Q: What does DFT (PBEsol) give for chromium tantalate (CrTaO4) (I4_1md, no. 109) (+0.8% isotropic strain within the (110) plane)?
A: The strain normal to the (110) plane is -1.009 %.

Q: What does r2SCAN meta-GGA give for NbTa5IrPt (Pmm2, no. 25)?
A: The volume is 17 Å³/atom.

Q: What does r2SCAN+rVV10 give for PbVCSn (Pmm2, no. 25) (remark: doubtful)?
A: The mean Fermi velocity is 3.276 10⁵ m/s.

Task: estimate the PET-OMat-S (machine-learned potential) result for VNbCN (P3m1, no. 156) (-1.5% isotropic strain within the (0001) plane).
Answer: volume 10 Å³/atom

Task: estimate the PET-OMat-S (machine-learned potential) result for ordered AlTe0.5S0.5 (Fmmm, no. 69).
Answer: volume 26 Å³/atom

Q: What does DFT (PBE) give for cesium tetrachloropalladate(II) (Cs2PdCl4) (P4/mmm, no. 123) (using the Tl2PdCl4 cell parameters) (remark: without LO-TO splitting)?
A: The highest zone-center phonon is 313 cm-1.

Q: What does DFT (PBEsol) give for Ba2HfPbO6 (Cmmm, no. 65) (using the Sr2HfPbO6 cell parameters) (remark: doubtful)?
A: The hole mass (harmonic mean over directions) is 0.553 m_e.

Task: estimate the bond-order (force field) result for ordered CdTe0.5Se0.5 (Cm, no. 8) (+3% [010] uniaxial strain, lateral dimensions fixed).
Answer: energy relative to the unstrained cell 5.961 meV/atom and uniaxial stress, positive in tension 2.016 GPa

Task: estimate the DFT (PBE) result for In3Al2As5 (Cm) (+1.5% biaxial strain in the (100) plane).
Answer: calculated band gap 0.2 eV

When NbP (tetragonal, I41md) is measured, the density is 6.5 g/cm³ (298 K).
Q: What does DFT (PBEsol) give for niobium phosphide (NbP) (P-6m2, no. 187)?
A: The density is 6.601 g/cm³, the mean distance to the nearest neighbour is 2.524 Å, the lattice constant a is 3.292 Å, the lattice constant c is 3.320 Å and the mean distance from the P site to its 6 nearest neighbours is 2.524 Å.

Task: estimate the DFT (PBE) result for ordered In0.6Al0.4P (R3m, no. 160) (+2.4% isotropic strain within the (0001) plane).
Answer: hole mass (harmonic mean over directions) 0.198 m_e, energy relative to the unstrained cell 12.03 meV/atom and mean in-plane stress, positive in tension 3.235 GPa

Q: What does DFT (PBE) give for SnWO5 (Pmn21) (-3% biaxial strain in the (001) plane)?
A: The calculated smallest direct gap is 1.080 eV.